Calculated properties

gaseous ClF4 (name: chlorine tetrafluoride) was studied in G0W0@ωB97X-D3(BJ)//ωB97X-D3(BJ) (remark: not checked against measurements), where its binding energy of the occupied level numbered 1 from the HOMO, degenerate sets counted once equals 12.8 eV, its binding energy of the occupied level numbered 2 from the HOMO, degenerate sets counted once equals 14.0 eV, its binding energy of the occupied level numbered 3 from the HOMO, degenerate sets counted once equals 15.0 eV, its binding energy of the occupied level numbered 4 from the HOMO, degenerate sets counted once equals 15.3 eV, its binding energy of the occupied level numbered 5 from the HOMO, degenerate sets counted once equals 15.7 eV and its binding energy of the occupied level numbered 6 from the HOMO, degenerate sets counted once equals 16.1 eV.
Within G0W0@ωB97X-D3(BJ)//ωB97X-D3(BJ), gaseous NbCl5(SMe2) (name: pentachloro(dimethyl sulfide)niobium) (remark: not checked against measurements) is found to have a binding energy of the occupied level numbered 1 from the HOMO, degenerate sets counted once of 10.2 eV, a binding energy of the occupied level numbered 2 from the HOMO, degenerate sets counted once of 10.6 eV, a binding energy of the occupied level numbered 3 from the HOMO, degenerate sets counted once of 11.2 eV, a binding energy of the occupied level numbered 4 from the HOMO, degenerate sets counted once of 11.7 eV, a binding energy of the occupied level numbered 5 from the HOMO, degenerate sets counted once of 12.5 eV and a binding energy of the occupied level numbered 6 from the HOMO, degenerate sets counted once of 13.0 eV.
gaseous InCl2(OSiH3) (name: dichloro(siloxo)indium) was studied in G0W0@ωB97X-D3(BJ)//ωB97X-D3(BJ), where its binding energy of the occupied level numbered 1 from the HOMO, degenerate sets counted once equals 11.5 eV.
Within G0W0@ωB97X-D3(BJ)//ωB97X-D3(BJ), gaseous Al(SiH3)3 (name: tris(silyl)aluminium) is found to have a binding energy of the occupied level numbered 1 from the HOMO, degenerate sets counted once of 9.4 eV.
gaseous Hf(EtCp) (name: (ethylcyclopentadienyl)hafnium) was studied in G0W0@ωB97X-D3(BJ)//ωB97X-D3(BJ) (remark: not checked against measurements), where its binding energy of the occupied level numbered 1 from the HOMO, degenerate sets counted once equals 5.9 eV, its binding energy of the occupied level numbered 2 from the HOMO, degenerate sets counted once equals 5.9 eV, its binding energy of the occupied level numbered 3 from the HOMO, degenerate sets counted once equals 6.3 eV, its binding energy of the occupied level numbered 4 from the HOMO, degenerate sets counted once equals 9.1 eV, its binding energy of the occupied level numbered 5 from the HOMO, degenerate sets counted once equals 9.3 eV and its binding energy of the occupied level numbered 6 from the HOMO, degenerate sets counted once equals 12.5 eV.
gaseous Y(iPr-fmd) (name: (N,N'-diisopropylformamidinato)yttrium) was studied in G0W0@ωB97X-D3(BJ)//ωB97X-D3(BJ) (remark: not checked against measurements), where its binding energy of the occupied level numbered 1 from the HOMO, degenerate sets counted once equals 5.1 eV, its binding energy of the occupied level numbered 2 from the HOMO, degenerate sets counted once equals 8.4 eV, its binding energy of the occupied level numbered 3 from the HOMO, degenerate sets counted once equals 10.7 eV, its binding energy of the occupied level numbered 4 from the HOMO, degenerate sets counted once equals 11.3 eV, its binding energy of the occupied level numbered 5 from the HOMO, degenerate sets counted once equals 12.0 eV and its binding energy of the occupied level numbered 6 from the HOMO, degenerate sets counted once equals 12.5 eV.
gaseous MgCp(CF3) (name: (cyclopentadienyl)(trifluoromethyl)magnesium) was studied in G0W0@ωB97X-D3(BJ)//ωB97X-D3(BJ), where its binding energy of the occupied level numbered 1 from the HOMO, degenerate sets counted once equals 9.5 eV.
Within G0W0@ωB97X-D3(BJ)//ωB97X-D3(BJ), gaseous YMe2 (name: dimethylyttrium) (remark: not checked against measurements) is found to have a binding energy of the occupied level numbered 1 from the HOMO, degenerate sets counted once of 5.9 eV, a binding energy of the occupied level numbered 2 from the HOMO, degenerate sets counted once of 8.8 eV, a binding energy of the occupied level numbered 3 from the HOMO, degenerate sets counted once of 9.3 eV, a binding energy of the occupied level numbered 4 from the HOMO, degenerate sets counted once of 13.1 eV, a binding energy of the occupied level numbered 5 from the HOMO, degenerate sets counted once of 20.9 eV and a binding energy of the occupied level numbered 6 from the HOMO, degenerate sets counted once of 32.3 eV.
Within G0W0@ωB97X-D3(BJ)//ωB97X-D3(BJ), gaseous GaH2Br (name: bromodihydridogallium) is found to have a binding energy of the occupied level numbered 1 from the HOMO, degenerate sets counted once of 10.5 eV.
gaseous SnBrI3 (name: bromotriiodotin) was studied in G0W0@ωB97X-D3(BJ)//ωB97X-D3(BJ), where its binding energy of the occupied level numbered 1 from the HOMO, degenerate sets counted once equals 10.1 eV.
gaseous BCl(NH2)2 (name: diaminochloroborane) was studied in G0W0@ωB97X-D3(BJ)//ωB97X-D3(BJ), where its binding energy of the occupied level numbered 1 from the HOMO, degenerate sets counted once equals 10.0 eV, its binding energy of the occupied level numbered 2 from the HOMO, degenerate sets counted once equals 11.0 eV, its binding energy of the occupied level numbered 3 from the HOMO, degenerate sets counted once equals 11.5 eV, its binding energy of the occupied level numbered 4 from the HOMO, degenerate sets counted once equals 12.9 eV, its binding energy of the occupied level numbered 5 from the HOMO, degenerate sets counted once equals 13.6 eV and its binding energy of the occupied level numbered 6 from the HOMO, degenerate sets counted once equals 15.6 eV.
gaseous CoEt(CO)4 (name: tetracarbonyl(ethyl)cobalt) was studied in G0W0@ωB97X-D3(BJ)//ωB97X-D3(BJ) (remark: not checked against measurements), where its binding energy of the occupied level numbered 1 from the HOMO, degenerate sets counted once equals 8.4 eV, its binding energy of the occupied level numbered 2 from the HOMO, degenerate sets counted once equals 9.6 eV, its binding energy of the occupied level numbered 3 from the HOMO, degenerate sets counted once equals 9.6 eV, its binding energy of the occupied level numbered 4 from the HOMO, degenerate sets counted once equals 12.4 eV, its binding energy of the occupied level numbered 5 from the HOMO, degenerate sets counted once equals 12.8 eV and its binding energy of the occupied level numbered 6 from the HOMO, degenerate sets counted once equals 14.1 eV.